Simulation summary

N2O4 (space group P21/c)
functional: r2SCAN+rVV10
K/G: 1.84
longitudinal sound velocity v$_L$: 3.30 km s⁻¹
S-wave velocity V$_S$: 1.85 km s⁻¹
average sound velocity: 2.06 km s⁻¹
Debye temperature: 266 K
minimum phonon thermal conductivity: 0.74 W/mK

Ba4Nb14O23 (space group Cmmm)
functional: DFT-r2SCAN
volume-normalized absorption cross section of a small nanosphere in water (400–700 nm): 17 μm²/μm³
volume-normalized absorption cross section of a small nanosphere in water (700–1350 nm): 7.2 μm²/μm³

GaZnIrSc (space group F-43m, cubic)
functional: DFT-r2SCAN
4s-projected electron count per Ga site in the occupied bands: 1.2
barycentre of the filled part of the Ga 4s band referenced to the Fermi energy: -7.23 eV
4p-projected electron count per Ga site in the occupied bands: 2.7
barycentre of the filled part of the Ga 4p band referenced to the Fermi energy: -3.36 eV

Fe2IrPt (space group I4/mmm)
functional: DFT-r2SCAN
R at λ = 450 nm: 67 %
R at λ = 550 nm: 67 %
R at λ = 633 nm: 64 %
R at λ = 650 nm: 63 %

Al$_3$Fe$_2$Sr (space group Cmcm, orthorhombic)
functional: DFT-r2SCAN
(ρλ)_max (worst transport axis): 74.7 ×10⁻¹⁶ Ω m²

PdGdSb (space group P6$_3$mc, hexagonal)
functional: DFT-r2SCAN
d$_{NN}$(Pd–Sb): 2.76 Å
d$_{NN}$(Gd–Pd): 2.95 Å

AlZn$_3$Ag$_4$ (space group P4/mmm, tetragonal)
functional: DFT-r2SCAN
enthalpy of formation: -0.02 eV/atom

GaRu$_3$Sc$_3$Ge$_2$ (space group P-62m, hexagonal)
functional: DFT-r2SCAN
G: 85.6 GPa
modulus of elasticity: 217 GPa
Poisson's ratio: 0.27
density ρ: 7.49 g cm⁻³
bulk modulus −V(∂P/∂V): 157 GPa
universal anisotropy: 0.21

MgSrSbBr (space group R-3m, rhombohedral)
functional: r2SCAN+rVV10
average Bader volume of Sr: 20.3 Å^3
average Bader volume of Mg: 7.7 Å^3
average Bader volume of Sb: 56.7 Å^3
average Bader volume of Br: 41.2 Å^3

RuCa$_3$ (space group Cmcm, orthorhombic)
functional: r2SCAN+rVV10
volume-normalized absorption cross section of a small nanosphere in water (400–700 nm): 29 μm²/μm³
volume-normalized absorption cross section of a small nanosphere in water (700–1350 nm): 5.8 μm²/μm³

Ti$_3$Y$_4$O$_{12}$ (space group P-1, triclinic)
functional: DFT-r2SCAN
atomic volume: 12.6 A^3/atom

MnN$_2$F$_2$ (space group C2/m, monoclinic)
functional: r2SCAN + spin-orbit coupling
magnetic anisotropy constant K: 0.0005 MJ/m³
MCA energy: 0.0002 meV per magnetic atom
magnetization due to electron spin: 0.80 T